crystal, space group, case, method, remark, result
V_O + N near the interface of o-Hf0.5Zr0.5O2(100) on amorphous Al2O3, -, 0.7 Å into the amorphous Al2O3 from interface 1, HSE06, one site in one model; a lower structure may be missing; the passivant doesn't stay bonded at the defect; not checked against measurements, binding energy (positive if bound) relative to a free N atom (Fermi level at the VBM of orthorhombic Hf0.5Zr0.5O2) 5.99 eV
θ-Al2O3, "C2/m, No. 12", "Mg_Al-V_O, in its lowest form at each charge", HSE06, not checked against measurements, "relaxation volume (charge +1, Fermi level at the valence band top) 5.3 Å³; relaxation volume (charge +1, Fermi level at the conduction band bottom) 12.5 Å³; slope of the formation energy with tensile biaxial strain in the (001) plane (charge +1, Fermi level at the valence band top) -19 meV/%; slope of the formation energy with tensile strain under uniaxial stress along [100] (charge +1, Fermi level at the valence band top) 2 meV/%"
Al/Ru-terminated RuAl(110) with adsorbed CCCC, -, -, rev-vdW-DF2, this method missed its lab check, formation energy (against CH4(g) and H2(g)) 6.09 eV
ferroelectric orthorhombic HfO2, -, "F_O-Si_Hf, charge +1, at a 3-fold site of O, C1 symmetry, local vibrational mode: the 2nd highest of 3, mainly a stretch of O-Si", RPBE at r2SCAN's lattice, "its lab check passed, but had no case like this", harmonic wavenumber 907 cm-1
"free-standing wz-ZnO(0001) (bulk space group P6_3mc, thickness of 6 cation layers)", -, "2×2 cell, with 4 × (F⁻ added on the positive face and H⁺ added on the negative face) per 36 Å² cell", r2SCAN+rVV10, "not checked against measurements; the relaxation didn't fully converge; without spin, though a triplet is lower in r2SCAN+rVV10", polar displacement in the film's middle as a share of the bulk's (along the bulk's direction) 106 %; polar displacement of the cations relative to the anions in the film's middle (in-plane magnitude) 0.001 Å; polar displacement of the cations relative to the anions in the film's middle (toward the positive face) 0.662 Å
hydroxylated bixbyite In2O3(111) surface with 3.4 bridging OH groups per nm², -, "C atom (in C2H6InO; bonded to 3 H and In) of the adsorbed product of the step O-InMe2* + H2O2 → O-InMe(OMe)* + H2O (earlier: InMe3 binds at O-H and loses Me as CH4), coverage 0.56 per nm²", HSE06 ΔSCF on r2SCAN+rVV10 geometries, not checked against measurements; the product may have lower forms, core-level C 1s binding-energy shift (relative to C bonded to 3 H and In in gaseous InMe3) -0.60 eV
"cyclo[CCH2CHCHCH](ads) on HfN(100), Hf/N-terminated", -, -, rev-vdW-DF2, -, net Bader charge on the adsorbate -1.45 e; work function change on adsorption (one adsorbate per 1.03 nm²) 0.41 eV; highest harmonic wavenumber of the adsorbate 3082 cm-1
am-InGaZnO4 with a surface OH concentration of 6.9 per nm², -, "surface Ga atom (bonded to 3 O, and to N of the adsorbate; 1.1 Å below the adsorbate-free surface's top heavy atom) beside reacted SiH2(NEt2)2 (turned into C8H23N2Si (with H from the slab, on Ga and O)), coverage 0.43 per nm²", r2SCAN ΔSCF on r2SCAN+rVV10 geometries, "its lab check passed, but had no case like this; one small patch, and a learned potential made the glass; the surface is metastable, as it has a lower form; other products may be lower", core-level Ga 2p3/2 binding-energy shift (relative to the substrate's own line) 0.46 eV; initial-state part of the Ga 2p3/2 shift (relative to the substrate's own line) 0.25 eV; final-state (screening) part of the Ga 2p3/2 shift (relative to the substrate's own line) 0.21 eV